Calculations on NbTiReWS8 [Pmm2] with GFN1-xTB (tight binding) (remark: doubtful: it relaxed to a cell whose proportions differ from the given one's by over 8%; without LO-TO splitting) yield a highest optical phonon frequency at Γ of 392 cm⁻¹.